DFT results

InGaZnO₄ (amorphous, quench rate = 3 K/ps), O atom (of a hydroxyl; neighbours Zn at 2.04 Å (which has 5 O), Ga at 2.06 Å (5 O), Zn at 2.15 Å (6 O); H at 0.972 Å; 0.97 Å from the defect) at interstitial H (charge -1; as a hydroxyl; nearest metals Zn at 2.5 Å, Zn at 2.6 Å, Ga at 2.7 Å, Zn at 2.8 Å and Ga at 3.2 Å) by r2SCAN (remark: such values missed their lab check; a learned potential made the glass; metals trap two of the electrons, and in HSE06 such forms are almost never as stable as charge +1; includes a lasting rearrangement of the glass) -> NQCC C_Q for ¹⁷O -6.57 MHz, electric-field-gradient (EFG) asymmetry η 0.61